Computed values

compound & space group & case & functional & remark & result \\
\hline
NbS (niobium monosulfide) & No. 187 & (11-20) facet, 8.2 Å film & MS2 & - & density of states within about 0.2 eV of the Fermi level 0.784 states/eV per atom \\
HfCo & - & thin (110)-oriented layer, about 9 Å thick & optB88-vdW & - & density of states within about 0.2 eV of the Fermi level 0.701 states/eV per atom \\
SnSiGe2 & No. 156 & - & LDA & doubtful & density of states within about 0.2 eV of the Fermi level 0.077 states/eV per atom \\
KHg2 & No. 74 & - & GGA-PBEsol & - & density of states within about 0.2 eV of the Fermi level 0.526 states/eV per atom \\
PbSiGe2 & No. 160 & - & PBE+rVV10L & - & density of states within about 0.2 eV of the Fermi level 0.139 states/eV per atom \\
(110) MoNiSi surface & No. 216 & 4.0 Å film & GGA-PBE & doubtful & density of states within about 0.2 eV of the Fermi level 0.712 states/eV per atom; largest spin moment on one atom 0.000 μB \\
(010) TiTaSi4 surface & No. 38 & 7.1 Å film & GGA-PBE & - & density of states within about 0.2 eV of the Fermi level 0.449 states/eV per atom \\
GaSnTe2 & P4/mmm & (110) surface, 6.1 Å film & GGA-PBEsol & - & density of states within about 0.2 eV of the Fermi level 0.475 states/eV per atom \\
Zr2Ti3N5 & C2/m & (100) surface, 9.0 Å film & GGA-PBE & - & density of states within about 0.2 eV of the Fermi level 0.524 states/eV per atom \\
(0001) α-titanium surface & - & 4.6 Å film & r²SCAN & - & density of states within about 0.2 eV of the Fermi level 1.982 states/eV per atom \\
Pt3Se4Te2 & No. 156 & nanosheet, 1 layer & rev-vdW-DF2 & - & density of states within about 0.2 eV of the Fermi level 0.270 states/eV per atom \\
(0001) Ni2In3 surface & No. 164 & 15.7 Å film & AM05 & - & density of states within about 0.2 eV of the Fermi level 0.344 states/eV per atom \\
(11-20) WC-type niobium mononitride surface & - & 8.8 Å film & PBE+rVV10L & - & density of states within about 0.2 eV of the Fermi level 0.545 states/eV per atom \\
TiNbGe2 & No. 65 & - & GGA-PBEsol & - & density of states within about 0.2 eV of the Fermi level 0.590 states/eV per atom; shear modulus (Hill average) 63.75 GPa; Young's modulus (Hill average) 167.1 GPa \\
Co & Fm-3m & (111) surface, 10.2 Å film & optB88-vdW & - & density of states within about 0.2 eV of the Fermi level 1.180 states/eV per atom; spin polarisation near the Fermi level -73.92 %; largest spin moment on one atom 1.687 μB \\
(100) RuPtO4 surface & No. 65 & 9.7 Å film & GGA-PBE & - & density of states within about 0.2 eV of the Fermi level 0.579 states/eV per atom; spin polarisation near the Fermi level 7.90 %; largest spin moment on one atom 0.267 μB \\